Calculated properties

crystal, space group, case, method, remark, result
tetragonal Rb2CdCl2Br2, I4/mmm, -, DFT (LDA), -, hole conductivity effective mass (directional harmonic mean) 1.673 mₑ; arithmetic mean of the Voigt and Reuss shear moduli 8.03 GPa; E_VRH 21.72 GPa; C11 50.43 GPa; C12 10.73 GPa
orthorhombic Ga4NAs2Sb, Fmm2, -, DFT-PBEsol, doubtful: the gap is so narrow that the bands may be inverted, hole conductivity effective mass (directional harmonic mean) 0.072 mₑ
Tl2PdClBr3, Amm2, -, mBEEF, -, hole conductivity effective mass (directional harmonic mean) 0.666 mₑ
rhombohedral Na3LuCl6, R-3, -, DFT-PBEsol, -, hole conductivity effective mass (directional harmonic mean) 1.109 mₑ; arithmetic mean of the Voigt and Reuss shear moduli 9.94 GPa; E_VRH 26.02 GPa; C11 32.50 GPa; C12 15.32 GPa
trigonal RaCa2Sb2, P-3m1, -, DFT-PBEsol, -, hole conductivity effective mass (directional harmonic mean) 0.487 mₑ; arithmetic mean of the Voigt and Reuss shear moduli 17.34 GPa; E_VRH 43.98 GPa; C11 53.83 GPa; C12 24.80 GPa
NaHgF3, R3c, -, DFT-PBEsol, doubtful, hole conductivity effective mass (directional harmonic mean) 2.333 mₑ
rhombohedral Ta2Cr2O11, R-3m, "free-standing 2D crystal, 2L", r2SCAN+rVV10, doubtful, hole conductivity effective mass (directional harmonic mean) 1.474 mₑ
rhombohedral zirconium diselenide (ZrSe2), R-3m, "free-standing 2D crystal, 3L", r2SCAN+D3(BJ)-ATM, -, hole conductivity effective mass (directional harmonic mean) 0.204 mₑ